Calculated properties

r2SCAN+rVV10 with HSE06 band edges run on film of Ag(111) [Fm-3m] on CaZnF4(112) [I4_1/a] (remark: this method failed a lab check: a barrier's change between two metals on one substrate) finished: n-type SBH = 2.47 eV, p-type SBH = 5.35 eV
r2SCAN+rVV10 with HSE06 band edges run on film of NiGe(001) [Pnma] on AlN(11-20) [P6_3mc] (remark: this method failed a lab check: a barrier's change between two metals on one substrate) finished: n-type SBH = 2.85 eV, p-type SBH = 2.79 eV